Simulation summary

Task: estimate the r²SCAN+rVV10 result for the reaction N-Zr(NMe2)3* + NH3 → N-Zr(NH2)(NMe2)2* + HNMe2 (co-reactant's ligand exchange; following N-H* + Zr(NMe2)4 → N-Zr(NMe2)3* + HNMe2; the grafted Zr is bonded to one NH and one NH2 of the surface) on (0001) surface of β-Si3N4 covered by 6.0 NH2 and 6.0 NH per nm² (lateral cell area of 1.50 nm²) (remark: the saddle covers only part of the step).
Answer: ZPE(TS) − ZPE(adsorbed state) -0.10 eV and ΔZPE of the transition state relative to the separated reactants 0.00 eV

Q: What does r²SCAN+rVV10 give for the reaction AsH3(g) → AsH2* + H* (dissociative adsorption) at the two atoms of one dimer (bare Si and bare Si) on bromine-passivated (2×1) reconstruction of the silicon (001) surface, outside the reaction site (lateral cell area of 2.36 nm²)?
A: The ZPE(TS) − ZPE(adsorbed state) is -0.09 eV, the ΔZPE of the transition state relative to the separated reactants is 0.00 eV, the zero-point energy correction to the adsorption energy before reaction is 0.09 eV and the change in zero-point energy from the separated reactants to the product is 0.07 eV.

Q: What does r²SCAN+rVV10 give for the reaction SiH2* → SiH* + H* (decomposition of an adsorbed fragment; the group's H moves to a surface Si atom that is two bonds from its site) bridging the two atoms of one dimer (Si and Si) on otherwise clean Si0.5Ge0.5(001)-2×1, strained to the lattice of Si (−2.0%) (2.36 nm² cell) (remark: one random arrangement of the alloy)?
A: The change in activation barrier due to zero-point energy is -0.09 eV and the ΔE_ZPE of the reaction is 0.00 eV.

Task: estimate the r²SCAN+rVV10 result for the etch step *W + *OH + HCl(g) → *W-Cl + H2O(g) (HCl turning OH into H2O; once the site has reacted with 1 HCl) on W(110), with half a layer of O in threefold hollows (2×1) (A = 1.13 nm² per surface cell).
Answer: ΔE_ZPE for the barrier measured from the adsorbed state 0.00 eV, zero-point correction to the apparent activation barrier, measured from the separated reactants 0.05 eV, zero-point correction to the adsorption energy before reaction 0.05 eV and ZPE(separated products) − ZPE(separated reactants) 0.05 eV